{"formula": "Rh5Cu", "sg": "P4/mmm", "case": "at 12 GPa", "xc": "r²SCAN", "minimum optical phonon frequency ω_min at the Γ point (imaginary modes negative) [cm^-1]": 100.4}
{"formula": "NiCo2Pt intermetallic", "sg": "#123", "xc": "SevenNet-l3i5 (machine-learned potential)", "minimum optical phonon frequency ω_min at the Γ point (imaginary modes negative) [cm^-1]": 61.58}
{"formula": "Mg2C3 (magnesium sesquicarbide)", "sg": "#12", "case": "+3.6% uniaxial strain along [001]", "xc": "HSE06", "minimum optical phonon frequency ω_min at the Γ point (imaginary modes negative) [cm^-1]": 233.3}
{"formula": "CIN", "sg": "#160", "xc": "HSE06+D3", "a-axis length [angstrom]": 7.070, "lattice constant c [angstrom]": 5.861, "density [g/cm³]": 3.003, "mean nearest-neighbor separation [angstrom]": 1.439, "minimum first-shell coordination distance d_min of C [angstrom]": 1.157, "maximum first-shell bond length around carbon [angstrom]": 1.157, "expt.": "a = 6.87, c = 6.02 Å (hexagonal)"}
{"formula": "Ru3RhSn8 intermetallic", "sg": "#89", "case": "+2% biaxial strain in the (100) plane, other dimensions held", "xc": "PBEsol", "remark": "without LO-TO splitting", "maximum zone-center phonon frequency (no LO-TO splitting) [cm^-1]": 214}
{"formula": "Nb3Ir", "sg": "Pm-3n", "xc": "PBEsol", "electronic DOS in a window of about ±0.2 eV centered on the Fermi energy [states/eV per atom]": 0.685, "G_Hill [GPa]": 109.2, "Hill-averaged Young's modulus [GPa]": 284.6, "elastic stiffness constant C11 [GPa]": 456.1, "elastic stiffness constant C12 [GPa]": 133.3, "elastic stiffness constant C44 [GPa]": 83.65}
{"formula": "half-Heusler ZrPdGe", "sg": "F-43m", "xc": "PBEsol", "K0 [GPa]": 145}
{"formula": "Au2S (aurous sulfide)", "sg": "#224", "case": "+0.8% uniaxial strain along [111]", "xc": "LDA", "remark": "doubtful: the result may owe much to the strain of another method's geometry", "calculated lowest direct band-gap energy E_dir [eV]": 1.913}
{"formula": "Y6ZnGeN8", "sg": "P-42m", "xc": "PBEsol", "calculated lowest direct band-gap energy E_dir [eV]": 0.382}
{"formula": "TiSTe", "sg": "#12", "xc": "rVV10", "calculated bandgap energy [eV]": 0.00}
{"formula": "AgAlS2", "sg": "P3m1", "case": "-0.75% biaxial strain in the (11-20) plane", "xc": "PBEsol", "calculated lowest direct band-gap energy E_dir [eV]": 1.959, "expt.": "unstrained AgAlS2 (chalcopyrite, I-42d): band gap 3.13 eV"}
{"formula": "Ni5Cu intermetallic", "sg": "#123", "xc": "PBEsol", "atomic volume [Å³/atom]": 10.5}
{"formula": "Ni4Ag intermetallic", "sg": "#166", "case": "on the lattice of Pd4Ag", "xc": "WC", "electronic DOS in a window of about ±0.2 eV centered on the Fermi energy [states/eV per atom]": 1.831, "spin polarisation in the vicinity of the Fermi level [%]": -79.76, "largest local magnetic moment (spin contribution) [μ_B]": 0.725}
{"formula": "TiWVC3 (titanium tungsten vanadium carbide)", "sg": "#156", "case": "+0.5% biaxial strain in the (10-10) plane", "xc": "PBEsol+SOC", "electronic DOS in a window of about ±0.2 eV centered on the Fermi energy [states/eV per atom]": 0.489}
{"formula": "Ga4AlBN6", "sg": "#146", "case": "+1% uniaxial strain along [0001]", "xc": "r²SCAN", "remark": "without LO-TO splitting", "maximum zone-center phonon frequency (no LO-TO splitting) [cm^-1]": 792}
{"formula": "Ba2TiPbO6 (barium titanium lead oxide)", "sg": "#225", "xc": "r²SCAN", "a-axis length [angstrom]": 8.268, "density [g/cm³]": 7.352, "mean nearest-neighbor separation [angstrom]": 2.181}
{"formula": "eta-Hf3N2", "xc": "PBEsol", "minimum optical phonon frequency ω_min at the Γ point (imaginary modes negative) [cm^-1]": 91.88}
{"formula": "Sr2Ca2SbBiO", "sg": "#107", "case": "-2% uniaxial strain along [001]", "xc": "r²SCAN", "remark": "doubtful", "average high-frequency dielectric constant": 7.805, "long-wavelength refractive index n∞ averaged over polarisation directions": 2.794}
{"formula": "V3Co intermetallic", "sg": "#223", "xc": "LAK", "atomic volume [Å³/atom]": 12.9}
{"formula": "BaPdSbO6", "sg": "#149", "xc": "rMS-RPBEl", "calculated bandgap energy [eV]": 0.00}
{"formula": "Ba2SrNSb", "sg": "#123", "xc": "LDA", "minimum optical phonon frequency ω_min at the Γ point (imaginary modes negative) [cm^-1]": -53.81}
{"formula": "Cd2ZnSeTe2", "sg": "#44", "xc": "optB88-vdW", "enthalpy of formation [eV atom⁻¹]": -0.47}
{"formula": "NiTa2O6 (nickel tantalate)", "sg": "#12", "xc": "HSE06", "calculated bandgap energy [eV]": 4.48}
{"formula": "Ta6O", "sg": "C2/m", "case": "at 5 GPa", "xc": "r²SCAN", "atomic volume [Å³/atom]": 15.9}